1. Mg4CuAg2 (R-3m): r2SCAN E_form -0.09 eV atom⁻¹